| Crystal | Case | Functional | Remark | q(E$_{F}$ = E$_{VBM}$), Si$_{0.75}$Ge$_{0.25}$ [e] | Stable charge state at the CBM of Si$_{0.75}$Ge$_{0.25}$ [e] |
|---|---|---|---|---|---|
| Ge2O≡Si• center near the interface of HfO$_{2}$/SiO$_{2}$ with Si$_{0.75}$Ge$_{0.25}$(001) coherently strained to Si | d = 0.4 Å from interface 4 into Si$_{0.75}$Ge$_{0.25}$, lower Si$_{0.75}$Ge$_{0.25}$(001)/SiO$_{2}$ interface | HISS | one site in one model; shallow levels aren't counted | 1 | -1 |
| interstitial H near the interface of pseudomorphic Si on Si0.75Ge0.25(001) | bonded to 2 Si (charge +1) or 1 Si (charge -1), 1.3 Å into Si from interface 1 | DFT-r2SCAN | one site in one model; shallow levels aren't counted | 1 | -1 |
| H interstitial near the interface of SiO$_{2}$ and Si$_{0.75}$Ge$_{0.25}$(001) strained to Si | within amorphous SiO$_{2}$, 1.9 Å off interface 2, attached to 1 O in charge state q = +1, to 1 Si in charge state q = -1 | DFT-HSE06 | one site in one model; shallow levels aren't counted; a lower state of another sort isn't counted; its depth differs with its charge | 1 | -1 |